Calculated properties

## xifengite (Fe$_{5}$Si$_{3}$), (10-12)-oriented surface
r2SCAN results
work function φ: 4.69 eV

## α-BiTaO$_{4}$
r2SCAN results
crystal density: 9.06 g/cm^3
decomposition energy (negative if stable): -32 meV per atom
crystal binding energy relative to isolated atoms: 6.03 eV atom⁻¹
experiment: BiTaO4 (phase not stated): density 9.149 g/cm³ (from XRD lattice parameters)

## rhombohedral SrAl$_{2}$Sb$_{2}$O$_{7}$(10-14) (R32)
r2SCAN results
E$_{surf}$: 0.94 J/m2

## orthorhombic Mn$_{6}$SiB$_{2}$ (Immm)
r2SCAN+DMFT at 600 K with a fixed double counting, paramagnetic results
gap in the paramagnetic DMFT spectral function: 0.0 eV
largest unscreened (instantaneous) local moment along one axis within DMFT: 2.37 μ_B
DMFT persistent local moment: 1.42 μ_B

## α-ScO(OH)
r2SCAN+rVV10 results
net spin moment: 0.00 Bohr magnetons per atom

## hilgardite-1A (Ca2B5O9Cl·H2O) (P1)
r2SCAN results
bulk modulus K: 88 GPa

## defect chalcopyrite HgGa$_{2}$Se$_{4}$
r2SCAN results
net spin moment: 0.00 Bohr magnetons per atom

## alpha-CsSb (P212121)
diffusion Monte Carlo on cohesion (with LDA's fixed nodes) results
DMC cohesive energy: 2.30 eV atom⁻¹

## rhombohedral BaNb$_{2}$O$_{3}$(PO$_{4}$)$_{2}$ (R-3m)
r2SCAN results
volume per atom: 14.7 Å³/atom

## RbCu4S3 (P4/mmm), (102) surface
r2SCAN results
E$_{surf}$: 0.27 J/m2

## orthorhombic Zr$_{3}$S$_{4}$ (Cmmm)
the RPA on formation and cohesion (on r2SCAN's orbitals) results
cohesive energy in the random-phase approximation: 5.87 eV atom⁻¹

## triclinic LiCaP$_{3}$O$_{9}$ (P-1)
r2SCAN+rVV10 results
net spin moment: 0.00 Bohr magnetons per atom